Simulation summary

Q: What does DFT (LDA) give for a 5-layer stack of WSe2 in AbA BcB CaC BcB AbA stacking (stacking notation starts at the bottom, capitals mark anions) (remark: not checked against measurements)?
A: The valence band maximum relative to the vacuum above is -4.973 eV and the conduction band minimum relative to the vacuum above is -4.002 eV.